Formula & Space group & Case & Functional & Remark & Result \\
\hline
Sc3NiZn2 & P-3m1 & at 9 GPa & DFT-HSE06 & - & DOS within ~0.2 eV of E$_{F}$ 0.450 states/eV per atom \\
TiS$_{2}$ & No. 194 & - & PET-OMat-S (machine-learned potential) & doubtful: it includes the strain energy of another functional's geometry & energy relative to the 1T phase 140.2 meV per atom \\
Co$_{2}$PtFe$_{8}$ & No. 12 & - & PBEsol+DMFT & - & maximum PM-phase persistent d-shell moment 2.352 μ_B; largest equal-time local magnetic moment of any d shell 2.648 μ_B \\
TiCo$_{3}$Al$_{5}$ & No. 44 & - & DFT-r2SCAN & - & formation energy from the elements -0.21 eV/atom \\